compound; symmetry; case; measured; functional; remark; result
a-InGaZnO₄ cooled at a rate of 270 × 10¹² K/s; -; O atom (bonded to 2 In, 1 Ga and 1 Zn at 1.85 to 2.31 Å), defect-free, quenched sample 7; -; LAK on r²SCAN geometries; "such values missed their lab check; a learned potential made the glass"; NQCC C_Q for ¹⁷O 3.49 MHz
gas-phase dissociative ionization e⁻ + ZnMe(OAc) → Zn(OAc) + CH3⁺ + 2 e⁻; -; -; -; r²SCAN-D4//ωB97X-D3(BJ); not checked against measurements; thermochemical threshold Eth(0 K) 13.07 eV
amorphous multicomponent oxide with In, Ga and Zn cations in a mole ratio of 3:1:2; -; "O atom (neighbours Zn at 1.97 Å (which has 5 O), In at 2.10 Å (5 O), In at 2.18 Å (5 O), In at 2.27 Å (5 O); 2.55 Å from the defect) at an O vacancy holding one H (charge +1; as H on metal; the missing O was bonded to 4 In; nearest metals In at 2.1 Å, In at 2.3 Å, In at 2.3 Å, In at 2.5 Å and Ga at 3.5 Å)"; -; LAK on r²SCAN geometries; "such values missed their lab check; a learned potential made the glass; the sign means little, as η is near 1"; "NQCC C_Q for ¹⁷O 3.08 MHz; EFG asymmetry parameter η 0.89"
prereaction complex for the ligand exchange MoF₆(g) + AlI₃(g) → MoF₅I(g) + AlFI₂(g); -; singlet; -; ωB97X-D3(BJ); -; "entropy relative to the separated reactants at 298 K and 1 bar -146.5 J/(mol K); Hirshfeld charge of the first reactant fragment 0.25 e"
the reaction IrF5* → IrF4* + F* on Ir(111); -; -; -; rev-vdW-DF2; this method puts whole depositions too far uphill; reaction energy with each species adsorbed separately -0.33 eV
surface reaction CHCH₂CHC_ads → CCH₂CHC_ads + H_ads on single-crystal Ru(0001); -; -; -; RPBE//rev-vdW-DF2; not checked against measurements; reaction energy with each species adsorbed separately -0.42 eV
MoOCl₄* + SiI₃* → MoOCl₃* + SiClI₃* on Mo₃Si(110) (Si termination); -; -; -; rev-vdW-DF2; -; "transition-state Mo–Cl bond length for the bond being broken 2.73 Å; forming Cl-Si bond distance at the TS 2.71 Å; magnitude of the imaginary vibrational wavenumber at the saddle point, slab kept rigid 147 cm⁻¹; net Bader charge on the adsorbate in the activated complex -2.80 e; zero-point energy contribution to the forward activation barrier -0.03 eV"
F_O in amorphous In-Zn oxide (In:Zn = 1:5); -; at an O site originally bonded to Zn at 1.95 Å, Zn at 1.96 Å, Zn at 1.96 Å, Zn at 2.01 Å, Fermi level at the conduction band minimum, against ½F2 and ½O2; -; HSE06 (relaxed in HSE06); "a learned potential made the glass; not checked against measurements; one site in one model; includes a lasting rearrangement of the glass"; E_form, charge state -1 1.84 eV
orthorhombic (Pca2_1) ZrO₂(001) ferroelectric capacitor with C-terminated TaC(111) electrodes at zero bias; -; 8 cation planes thick, rock-salt TaC strained to fit the film, abrupt single-domain model, polarization counted from cubic fluorite; -; r²SCAN+rVV10; "not checked against measurements; an electrode reconstructed"; out-of-plane electric field Ez inside the film (negative if antiparallel to P) 0.0 MV/cm
NiSi (nickel monosilicide); No. 62; freestanding 0.5 nm (010) film, 3 atomic layers, 300 K, current along [100]; -; RPBE on rescaled r²SCAN geometries; not checked against measurements; "Sharvin conductance per unit width 3.66 G₀/nm; ballistic conductance per unit area 0.557 ×10¹⁵ S/m²; ballistic conductance per unit area normalised by its bulk value 0.874; conductivity ratio σ/σ_bulk assuming equal, constant relaxation times 0.495"
gaseous SiH3(CH2SiMe3); -; -; -; PBE0-D3(BJ); -; "dipole moment of the molecule, μ 1.04 D; HOMO level -8.17 eV; calculated ΔE_HOMO-LUMO 7.87 eV; ZPE 426.8 kJ mol⁻¹; S⦵(298 K) 427 J/(mol K); ω of the strongest IR band (harmonic) 2206 cm⁻¹"
argutite (germanium dioxide); -; F(O); -; DD-RSH-CAM; -; "shortest F–Ge bond length, q = +1 2.01 Å; off-center distance of the F dopant, charge state +1 0.01 Å"
Mo (molybdenum); No. 229; Clᵢ, most stable site, Cl next to 4 Mo, Cl taken from HCl with release of H2; -; r²SCAN; not checked against measurements; "E_sol (no ZPE) 7.15 eV; dissolution energy including zero-point vibrational energy 7.18 eV"
CH₃C(CH)O on the Al-terminated (100) surface of RuAl; -; -; -; RPBE//rev-vdW-DF2; the same calculation in rev-vdW-DF2 missed its lab check; formation energy taking CH₄(g), H₂O(g) and H₂(g) as reference states 2.70 eV
amorphous WO3 with 4.1 OH per nm² (a model of tungsten's native oxide); -; butanethiol adsorbed, 1.46 nm² cell; -; transition-state theory on ωB97M-V//r²SCAN+rVV10; "not checked against measurements; one patch of a glass that a learned potential made"; "Arrhenius E_des for intact molecular desorption at 250 °C 0.74 eV; log10 of the rate constant for non-dissociative desorption in s⁻¹ at 150 °C 8.4; log10 of the rate constant for non-dissociative desorption in s⁻¹ at 250 °C 10.1; log10 of the rate constant for non-dissociative desorption in s⁻¹ at 350 °C 11.3; log10 of the rate constant for non-dissociative desorption in s⁻¹ at 450 °C 12.0"
gas-phase ion-pair formation e⁻ + InMe(SMe) → InMe⁺ + SMe⁻ + e⁻; -; -; -; B2GP-PLYP-D3(BJ)//ωB97X-D3(BJ); not checked against measurements; thermochemical threshold Eth(0 K) 7.14 eV
an α-In2Se3-type monolayer of In2Se3; -; at +1% biaxial strain, in a form with sixfold metals and the middle anion centred (AbCaB), on the polar form's lattice; -; LDA; not checked against measurements; energy relative to the polar phase 83.46 meV per 5-atom cell
hexafluoroacetylacetone (enol) adsorbed on Co(0001), with a full layer of H in fcc hollows; -; coverage 1.19 per nm², intact; -; r²SCAN+rVV10; -; "adsorbate net charge from Bader analysis -0.06 e; work function change upon adsorption 0.03 eV; absolute net spin population of the adsorbate from Hirshfeld analysis 0.00 μB"
Pd₅AgP; No. 123; r2SCAN structure; -; r²SCAN+SOC; -; ⟨vF⟩ 6.40 ×10⁵ m/s
the aqueous equilibrium [Co(H2O)6]²⁺ + C6H4N3⁻ ⇌ [Co(C6H4N3)(H2O)5]⁺ + H2O; -; ligand, in any protonation state: benzotriazole; -; ωB97M-V/C-PCM//B3LYP-D4 with no outer waters; the same calculation in ωB97M-V/SMD missed its lab check; log₁₀ K_bind (25 °C) 9.7
transition state in the aqueous cleavage of the Si-H bond of SiH2(GeH3)-H (a cluster model of SiGe) by water; -; "3 further explicit waters, in pure water, direct path with no adduct; at this point: Si-O forms, Si-H breaks and 4 H transfers"; -; ωB97M-V/SMD//B3LYP-D4; -; "Wiberg bond order between the central Si and the leaving H 0.60; IAO-derived charge of the silicon center 0.67 e; IAO atomic charge on the departing H atom -0.31 e; Wiberg bond order (WBO) of the forming silicon–oxygen bond 0.45"
host O atom near the interface of a-HfO₂ on a-InGaZnO₄; -; 6.5 Å into the amorphous InGaZnO4 from interface 2, total charge +1, reaction: O-H → H on another O, sought towards the channel's middle; -; r²SCAN + harmonic transition-state theory; "one path at one site in one model; only H's modes are counted; no tunnelling; not checked against measurements"; "factor by which the forward reaction is faster with hydrogen than with deuterium at 125 °C 3.8; factor by which the forward reaction is faster with hydrogen than with deuterium at 400 °C 2.4; hydrogen-to-deuterium isotope effect on the backward reaction rate at 125 °C 3.5; hydrogen-to-deuterium isotope effect on the backward reaction rate at 400 °C 2.3"
Pt; Fm-3m; (775) surface, unreconstructed, vicinal to (111); Pt (Fm-3m): mean surface energy = 2.28 J/m² (solid at melting point); GGA-PBEsol; not checked against measurements; E_surf 1.92 J/m2
chlorinated m-HfO₂(-111), Cl areal density 9.2 × 10¹⁴ cm⁻²; -; reaction Hf(tfac)* + 3 Cl* → Hf vacancy + HfCl3(tfac)(g) (tfac = trifluoroacetylacetonate) at a top Hf atom (originally bonded to 4 O and 3 Cl), 1.31 nm² cell; -; r²SCAN+rVV10; "not checked against measurements; includes the strain of a crowded layer; may include a rearrangement of the surface"; ΔE_des of the etch product 2.17 eV